crystal; symmetry; system; experiment; method; remark; result
Cu3NiTe4; P-43m; -; -; r2SCAN meta-GGA; -; heat of formation -0.06 eV/atom
NbWMo2C2; P21; (001) surface, 6.1 Å film; -; DFT (PBEsol); -; surface energy 3.54 J/m²
Zn2TiO4; P4322; Sn substituting for Zn (6-fold site), 1 in 8; -; DFT-LDA; doubtful: the moment doesn't fit the electron count, so bands are partly filled on this k-mesh; "total magnetic moment per cell 1.16 μB; largest local magnetic moment (spin contribution) 0.480 μB"
Hf6NbC7; R-3m; neutral C vacancy (site 4 of 4), 42-atom cell, from the pure elements; -; MACE-MPA-0 (machine-learned potential); -; energy of formation 1.45 eV
Mg5HfAg4 (110) surface; P4/mmm; 4.5-Å-thick slab; -; HSE06 hybrid DFT; doubtful: it includes the strain energy of another functional's geometry; surface energy 0.98 J/m²
Hf5TiC6; P-3m1; Sc substituting for Hf (site 3 of 3), 1 in 20; -; r2SCAN meta-GGA; -; "lattice parameter a 3.252 Å; c 15.87 Å; average distance from the dopant site to its 6 nearest neighbors 2.330 Å; relative variation of the volume per atom -0.004 %"
V2AlN (11-20) surface; P6_3/mmc; 5.7-Å-thick slab; -; HSE06 hybrid DFT; -; WF 3.76 eV
PbS2 (010) surface; Pnnm; 10.5-Å-thick slab; -; GW (G₀W₀@r²SCAN); -; calculated VBM–CBM gap 1.67 eV
CuHgSI (100) surface; Pna2_1; 10.6-Å-thick slab; -; SCAN+rVV10; -; conduction band minimum below the vacuum level 4.07 eV
CrIr2Rh; I-4m2; neutral Cr-on-Rh antisite, simulation box of 32 atoms; -; HSE06 hybrid DFT; -; "average DOS within approximately ±0.4 eV of the Fermi level 0.621 states/eV per atom; spin polarization near the Fermi level 20.71 %; largest local magnetic moment (spin contribution) 3.179 μB"
Sc3IrGa2Al3; P-62m; -; -; DFT (PBEsol); -; "elastic modulus C33 201.0 GPa; elastic modulus C44 94.91 GPa; Poisson's ratio (Hill) 0.221; speed of sound (longitudinal, polycrystalline) 6.005 km s⁻¹; vt (polycrystal) 3.596 km s⁻¹; θD from elastic constants 458.2 K"
LaY3Lu2N6; C2; -; -; r²SCAN+rVV10; -; volume per atom 14.8 Å³ per atom
Sr2VN3 (001) surface; C2/c; 6.1-Å-thick slab; -; HSE06 hybrid DFT; -; surface energy 0.97 J/m²
FrYS2; R-3m; -; -; HSE06 hybrid DFT; -; "lattice parameter a 4.105 Å; c 24.51 Å; mass per unit volume 5.237 g/cc; mean nearest-neighbor separation 2.970 Å; average distance between Y and its 6 nearest neighbours 2.778 Å"
cubic SrFeO3; -; -; ordered moment = 2.7 μB (perovskite, for Fe, 77 K, helical spin structure); r2SCAN meta-GGA; -; "average DOS within approximately ±0.4 eV of the Fermi level 0.176 states/eV per atom; spin polarization near the Fermi level 11.57 %; largest local magnetic moment (spin contribution) 3.291 μB"
Rb6HgS4; P63mc; Al substituting for Hg, 1 in 4; -; r2SCAN meta-GGA; -; "lattice parameter a 10.41 Å; c 7.968 Å; average distance from the dopant site to its 4 nearest neighbors 2.303 Å; relative variation of the volume per atom -0.294 %"